Q: What does r2SCAN give for La2Hf3N6 (C2/m)?
A: The density is 9.01 g/cm³, the energy above competing phases is 95 meV/atom and the cohesive energy is 6.79 eV/atom.

Q: What does r2SCAN give for AlZn (P4/nmm, No. 129)?
A: The density is 5.07 g/cm³, the energy above competing phases is 20 meV/atom, the cohesive energy is 2.51 eV/atom and the states at Fermi level is 0.27 per eV per atom.

Q: What does r2SCAN give for Cu9Nb8O24 (C2/m)?
A: The density is 5.04 g/cm³, the energy above competing phases is 56 meV/atom, the cohesive energy is 5.84 eV/atom and the states at Fermi level is 0.18 per eV per atom.

Task: estimate the r2SCAN result for Hf12N13 (I4/m).
Answer: density 12.95 g/cm³, energy above competing phases 14 meV/atom, cohesive energy 7.44 eV/atom and states at Fermi level 0.23 per eV per atom

Q: What does r2SCAN+rVV10 give for TaK2CsSe4 (Ama2, No. 40)?
A: The density is 4.05 g/cm³, the energy above competing phases is 30 meV/atom and the cohesive energy is 4.02 eV/atom.

Task: estimate the r2SCAN+rVV10 result for calcite calcium carbonate (R-3c, No. 167).
Answer: density 2.75 g/cm³ and cohesive energy 6.17 eV/atom
Experimentally, it has a density of 2.7 g/cm³ (298 K) and a cohesive energy of 2849.3 kJ/mol (298 K, standard enthalpy of atomisation).

Task: estimate the r2SCAN result for Ta2Hf2SrN5 (R-3m, No. 166).
Answer: density 12.00 g/cm³, energy above competing phases 169 meV/atom, cohesive energy 6.85 eV/atom and states at Fermi level 0.32 per eV per atom

Q: What does r2SCAN give for Cs2Na2SnSi11As10P2 (Pm)?
A: The density is 3.30 g/cm³, the energy above competing phases is 22 meV/atom and the cohesive energy is 3.64 eV/atom.